Task: estimate the PW91 result for Ag₃Cd (#58).
Answer: density of states within about 0.2 eV of the Fermi level 0.270 states/eV per atom

Task: estimate the r²SCAN+rVV10 result for TaMoS₃Se (#156).
Answer: density of states within about 0.2 eV of the Fermi level 0.390 states/eV per atom

Task: estimate the PBEsol result for TaCd₃ (#221).
Answer: density of states within about 0.2 eV of the Fermi level 0.350 states/eV per atom, mean Fermi velocity 5.529 10⁵ m/s, shear modulus (Hill average) 56.34 GPa, Young's modulus (Hill average) 146.2 GPa, elastic constant C11 172.0 GPa and elastic constant C12 94.96 GPa

Q: What does LDA give for body-centered tetragonal Ga?
A: The density of states within about 0.2 eV of the Fermi level is 0.373 states/eV per atom, the mean Fermi velocity is 16.45 10⁵ m/s, the elastic constant C11 is 75.70 GPa, the elastic constant C12 is 55.64 GPa, the elastic constant C13 is 69.73 GPa and the elastic constant C33 is 61.90 GPa.

Q: What does PBE give for TiSi (#65) (under biaxial strain of +2% in the (001) plane, other dimensions fixed)?
A: The density of states within about 0.2 eV of the Fermi level is 0.602 states/eV per atom, the energy relative to the unstrained cell is 9.091 meV/atom and the mean in-plane stress, positive in tension is 5.141 GPa.

Q: What does PBE give for MnFeCo₃Pt₃ (#166) (lattice parameters set to MnFeCo₃Ni₃ values)?
A: The density of states within about 0.2 eV of the Fermi level is 1.140 states/eV per atom, the spin polarisation near the Fermi level is 24.06 % and the largest spin moment on one atom is 2.427 μB.

Task: estimate the PBEsol result for ZrMoS₄ (#187) (remark: doubtful).
Answer: density of states within about 0.2 eV of the Fermi level 0.160 states/eV per atom

Task: estimate the PBEsol result for InN (#187).
Answer: density of states within about 0.2 eV of the Fermi level 0.169 states/eV per atom, mean Fermi velocity 4.104 10⁵ m/s and energy relative to the wurtzite structure 538.4 meV/atom

Q: What does TPSS give for RuCoGaAl (#99)?
A: The density of states within about 0.2 eV of the Fermi level is 0.558 states/eV per atom and the mean Fermi velocity is 3.770 10⁵ m/s.

Task: estimate the PBEsol result for Si₄CSn₃ (#6) (under an applied pressure of 0.5 GPa) (remark: doubtful: the k-mesh, or the interpolation on it, may be too coarse).
Answer: density of states within about 0.2 eV of the Fermi level 0.201 states/eV per atom

Q: What does r²SCAN give for CoCu2 (Fm-3m)?
A: The density of states within about 0.2 eV of the Fermi level is 0.407 states/eV per atom, the mean Fermi velocity is 7.017 10⁵ m/s, the spin polarisation near the Fermi level is -24.31 % and the largest spin moment on one atom is 1.919 μB.

Task: estimate the r²SCAN result for MnAu₂ (#139) ((001) in-plane biaxial strain of +3%).
Answer: density of states within about 0.2 eV of the Fermi level 0.333 states/eV per atom, mean Fermi velocity 8.303 10⁵ m/s, spin polarisation near the Fermi level -17.87 % and largest spin moment on one atom 4.103 μB
When unstrained MnAu2 (CaC2 type, I4/mmm) is measured, the ordered moment is 3 μB (for Mn).

Q: What does PBE give for SrCaCu₂O₄ (#139) ((001) in-plane biaxial strain of -1%)?
A: The density of states within about 0.2 eV of the Fermi level is 0.184 states/eV per atom and the energy relative to the unstrained cell is 3.708 meV/atom.

Q: What does PBE+U give for La₂MnHfO₆ (#123) (under an applied pressure of 6 GPa)?
A: The density of states within about 0.2 eV of the Fermi level is 0.304 states/eV per atom, the spin polarisation near the Fermi level is 19.39 % and the largest spin moment on one atom is 4.210 μB.

Q: What does r²SCAN give for Ni3Cu3Sn2 (R3m) (at 10 GPa)?
A: The density of states within about 0.2 eV of the Fermi level is 0.407 states/eV per atom.

Task: estimate the PBEsol result for Zr₂Nb₂WC₅ (#166).
Answer: density of states within about 0.2 eV of the Fermi level 0.309 states/eV per atom